{"formula": "MoH2Cp2 adsorbed on Mo(110)", "xc": "RPBE//rev-vdW-DF2", "remark": "the same calculation in rev-vdW-DF2 missed its lab check on binding energies; some starts fell apart, so it may be short-lived", "Gibbs adsorption energy within the harmonic approximation at 200 °C and 10 Pa [eV]": 0.42, "Gibbs adsorption energy within the harmonic approximation at 300 °C and 10 Pa [eV]": 0.72, "Gibbs adsorption energy within the harmonic approximation at 400 °C and 10 Pa [eV]": 1.00}
{"formula": "Al(CH3)Cl2 adsorbed on Ni(111)", "xc": "r2SCAN+rVV10//rev-vdW-DF2", "remark": "the same calculation in rev-vdW-DF2 missed its lab check on binding energies; a bond is so stretched that an adsorbate may be little more than its pieces; some starts fell apart, so it may be short-lived", "Gibbs adsorption energy within the harmonic approximation at 200 °C and 10 Pa [eV]": -0.90, "Gibbs adsorption energy within the harmonic approximation at 300 °C and 10 Pa [eV]": -0.65, "Gibbs adsorption energy within the harmonic approximation at 400 °C and 10 Pa [eV]": -0.40}
{"formula": "CH3NCO adsorbate on Ru(10-11)", "xc": "optB88-vdW//rev-vdW-DF2", "remark": "the same calculation in rev-vdW-DF2 missed its lab check on binding energies", "Gibbs adsorption energy within the harmonic approximation at 200 °C and 10 Pa [eV]": -0.79, "Gibbs adsorption energy within the harmonic approximation at 300 °C and 10 Pa [eV]": -0.51, "Gibbs adsorption energy within the harmonic approximation at 400 °C and 10 Pa [eV]": -0.24}
{"formula": "SiClF3 adsorbed on the (131) surface of C54-phase TiSi2 with mixed Si/Ti termination (lattice parameters a < b < c)", "xc": "rev-vdW-DF2", "remark": "this method missed its lab check on binding energies", "Gibbs adsorption energy within the harmonic approximation at 200 °C and 10 Pa [eV]": 0.60, "Gibbs adsorption energy within the harmonic approximation at 300 °C and 10 Pa [eV]": 0.84, "Gibbs adsorption energy within the harmonic approximation at 400 °C and 10 Pa [eV]": 1.07}
{"formula": "WOCl3 adsorbate on W(110)", "xc": "r2SCAN+rVV10//rev-vdW-DF2", "remark": "the same calculation in rev-vdW-DF2 missed its lab check on binding energies", "Gibbs adsorption energy within the harmonic approximation at 200 °C and 10 Pa [eV]": -3.89, "Gibbs adsorption energy within the harmonic approximation at 300 °C and 10 Pa [eV]": -3.58, "Gibbs adsorption energy within the harmonic approximation at 400 °C and 10 Pa [eV]": -3.28}
{"formula": "SiI2 adsorbed on Si-terminated ZrSi2(021) (axes c < a < b)", "xc": "rev-vdW-DF2", "remark": "this method missed its lab check on binding energies", "Gibbs adsorption energy within the harmonic approximation at 200 °C and 10 Pa [eV]": -1.18, "Gibbs adsorption energy within the harmonic approximation at 300 °C and 10 Pa [eV]": -0.91, "Gibbs adsorption energy within the harmonic approximation at 400 °C and 10 Pa [eV]": -0.64}
{"formula": "CH2CHCCH adsorbed on Ni/Si-terminated NiSi(010) (axes b < a < c)", "xc": "RPBE//rev-vdW-DF2", "remark": "the same calculation in rev-vdW-DF2 missed its lab check on binding energies", "Gibbs adsorption energy within the harmonic approximation at 200 °C and 10 Pa [eV]": -0.76, "Gibbs adsorption energy within the harmonic approximation at 300 °C and 10 Pa [eV]": -0.44, "Gibbs adsorption energy within the harmonic approximation at 400 °C and 10 Pa [eV]": -0.13}
{"formula": "CH3OH(ads) on hex. MoSi2(10-11) (Si-term.)", "xc": "r2SCAN+rVV10//rev-vdW-DF2", "remark": "the same calculation in rev-vdW-DF2 missed its lab check on binding energies", "Gibbs adsorption energy within the harmonic approximation at 200 °C and 10 Pa [eV]": 0.49, "Gibbs adsorption energy within the harmonic approximation at 300 °C and 10 Pa [eV]": 0.73, "Gibbs adsorption energy within the harmonic approximation at 400 °C and 10 Pa [eV]": 0.97}